Computed values

Calculations on the Lu(Hf)–Sn(Hf) pair in monoclinic hafnium dioxide (P21/c) (q = +1, S = 1, approximate C1 symmetry) with HSE yield a total spin population on the Hf atoms of -0.06 electrons, a total spin population on the Lu atoms of 0.01 electrons, a total spin population on the O atoms of 2.06 electrons and a total spin population on the Sn atoms of -0.01 electrons.